DFT results

| crystal | system | theory | remark | result |
|---|---|---|---|---|
| free-standing (010) slab of nonpolar orthorhombic (Pbcn) HfO₂ with 8 cation layers | indexed on a 4.9 × 5.7 × 5.2 Å cell, bare | r2SCAN+rVV10 | not checked against measurements | surface energy (mean of both faces) 1.74 J/m2; energy relative to the bulk monoclinic (P21/c) phase 467.2 meV per cation; energy of the crystal that it was cut from relative to the bulk monoclinic (P21/c) phase 120.4 meV per cation; magnitude of the difference between its faces' vacuum levels 0.00 eV |
| free-standing ZrO₂ slab (parent phase: monoclinic P21/c, orientation: (010), cation layers: 6) | with 4 H2O taken up on each face per 27 Å² cell | one-shot HSE06 on r2SCAN+rVV10 orbitals and geometries | the same calculation in r2SCAN+rVV10 missed its lab check | surface energy (mean of both faces, relative to the crystal and free H2O at 0 K) -0.71 J/m2; energy change from the bare film (per H2O taken up, negative if favorable) -0.838 eV |